{"compound": "perovskite SrTiO3 with 5 Ca for Sr in 8 formula units", "system": "one quasi-random cell, stress-free, space group Pm, pseudocubic axes a ≤ b ≤ c", "method": "PBEsol on r2SCAN+rVV10 geometries", "remark": "not checked against measurements", "mean Born effective charge of Sr along a [e]": 2.51, "mean Born effective charge of Sr along b [e]": 2.55, "mean Born effective charge of Sr along c [e]": 2.48, "mean Born effective charge of Ca along a [e]": 2.44, "mean Born effective charge of Ca along b [e]": 2.46, "mean Born effective charge of Ca along c [e]": 2.54}
{"compound": "Ru(EtCp)2 adsorbed on fluorinated α-Al2O3(0001), with 15.3 bridging F per nm²", "system": "molecular adsorbate, areal density 0.73 nm⁻²", "method": "HSE06-D3//r2SCAN+rVV10", "remark": "not checked against measurements", "adsorption energy (negative if bound) [eV]": -0.79}
{"compound": "amorphous WO3 with 4.1 OH per nm² (a model of tungsten's native oxide)", "system": "MoO2Cl2 adsorbed on a full inhibitor layer of bis(dimethylamino)dimethylsilane (bound by SiMe2(NMe2)2 + 2 H* → SiC4H13N* + C2H7N; 2.0 per nm²), less one molecule per cell,, 1.46 nm² cell", "method": "transition-state theory on optB88-vdW//r2SCAN+rVV10", "remark": "not checked against measurements; one patch of a glass that a learned potential made; with estimated vibrations", "Arrhenius activation energy of molecular desorption (400 °C) [eV]": 1.31, "log10 of the rate constant of molecular desorption in s⁻¹ (250 °C)": 5.2, "log10 of the rate constant of molecular desorption in s⁻¹ (400 °C)": 8.0, "log10 of the rate constant of molecular desorption in s⁻¹ (550 °C)": 9.8}
{"compound": "CH2CHC(O)CHCHCHC adsorbed on the Ni (111) facet", "method": "rev-vdW-DF2", "remark": "close to its periodic image, so may depend on the cell's size", "shortest bond from adsorbate C to surface Ni [Å]": 1.83, "shortest bond from adsorbate O to surface Ni [Å]": 1.92, "longest C-C bond length within the adsorbate [Å]": 1.47, "C-O bond length within the adsorbate [Å]": 1.32}
{"compound": "the reaction Al(CH3CH(CH2)CH3)(Cp)* → Al(CH3CH(CH2)CH3)* + (Cp)* on Al/Ir-terminated IrAl(110)", "method": "harmonic transition-state theory on optB88-vdW//rev-vdW-DF2", "remark": "the same calculation in rev-vdW-DF2 missed its lab check on barriers; the saddle is mainly another motion than the bond's breaking", "log10 of the forward rate constant in s⁻¹ (200 °C)": 5.6, "log10 of the forward rate constant in s⁻¹ (300 °C)": 7.0, "log10 of the forward rate constant in s⁻¹ (400 °C)": 8.0, "log10 of the backward rate constant in s⁻¹ (300 °C, per site at unit coverages)": 6.2}
{"compound": "TiN(111), with a full layer of F in the places of the next N", "system": "butanethiol adsorbed, 0.93 nm² cell", "method": "transition-state theory on r2SCAN+rVV10", "remark": "not checked against measurements", "log10 of the rate constant of molecular desorption in s⁻¹ (150 °C)": 12.6}
{"compound": "dysprosium sesquioxide (Dy2O3)", "space_group": "Ia-3", "system": "C-on-O substitution (CO)", "method": "HSE", "distance from the C atom to its nearest neighbour, Dy (charge -2) [Å]": 2.22, "displacement of the C atom from the lattice site (charge -2) [Å]": 0.11}
{"compound": "NH adsorbed on hydroxylated monoclinic HfO2(-111), with 2.3 terminal OH and 2.3 bridging OH per nm²", "system": "coverage 0.76 per nm², intact", "method": "HSE06-D3//r2SCAN+rVV10", "remark": "not checked against measurements", "adsorption energy (negative if bound) [eV]": -2.09}
{"compound": "the reaction Rh(CH2CHCHCH2)* → Rh* + CH2CHCHCH2* on Rh(111)", "method": "optB88-vdW//rev-vdW-DF2", "remark": "this method puts whole depositions too far uphill", "reaction energy (each species adsorbed separately) [eV]": 0.14}
{"compound": "ligand redistribution HfF4(g) + Al(C2H5)3(g) → Hf(C2H5)F3(g) + Al(C2H5)2F(g)", "method": "transition-state theory with Eckart tunneling on r2SCAN-D4//ωB97X-D3(BJ)", "remark": "not checked against measurements; one step's saddle wasn't found in DFT; overstated, as the saddle lies below the reactants; the pair may be trapped as a complex", "log10 of the rate constant in cm³ molecule⁻¹ s⁻¹ (100 °C, high-pressure limit)": -10.0, "log10 of the rate constant in cm³ molecule⁻¹ s⁻¹ (200 °C, high-pressure limit)": -10.1, "log10 of the rate constant in cm³ molecule⁻¹ s⁻¹ (300 °C, high-pressure limit)": -10.6, "log10 of the rate constant in cm³ molecule⁻¹ s⁻¹ (400 °C, high-pressure limit)": -11.1}
{"compound": "gaseous Al(vinyl)Cl⁻", "system": "singlet, anion of: chloro(vinyl)aluminium", "method": "ωB97X-D3(BJ)", "Hirshfeld charge on the Al atom [e]": -0.14, "Hirshfeld charge on the vinyl ligand [e]": -0.43, "Hirshfeld charge on the Cl atom [e]": -0.43}
{"compound": "an isolated pair of neutral Cl and Ge atoms", "system": "lowest electronic state found, relative to the separate atoms", "method": "scalar-relativistic ωB97M-V", "remark": "not checked against measurements", "interaction energy (1.1 Å apart) [eV]": 57.30, "interaction energy (1.2 Å apart) [eV]": 36.42, "interaction energy (1.3 Å apart) [eV]": 22.13, "interaction energy (1.4 Å apart) [eV]": 12.51, "interaction energy (1.5 Å apart) [eV]": 6.141, "interaction energy (1.6 Å apart) [eV]": 1.990}